Within transition-state theory on HSE06-D3(BJ)//r²SCAN+rVV10, the reaction O-H* + LaCp3 → O-La(C5H5)2* + CpH (LaCp3 = tris(cyclopentadienyl)lanthanum) at a full inhibitor layer of butanethiol (bound by BuSH + OH* → C4H9S* + H2O; 3.3 per nm²) on a-HfO2 (6.7 OH/nm²) (in-plane cell area 1.19 nm², pressure of the gas 10 Pa) (remark: not checked against measurements; one patch of a glass that a learned potential made; the inhibitors move aside, over an unknown barrier; with estimated vibrations) is found to have a Arrhenius activation energy of the reaction from the adsorbed state (250 °C) of 1.90 eV, a log10 of the rate constant of the reaction from the adsorbed state in s⁻¹ (250 °C) of -5.2, a log10 of the reverse rate constant in s⁻¹ (250 °C) of 9.0 and a log10 of the reaction probability per collision (250 °C) of -12.7.